Simulation summary

When Cr2AlSi3 in #99 is calculated with r²SCAN, the cell volume per atom is 12.1 Å3/atom.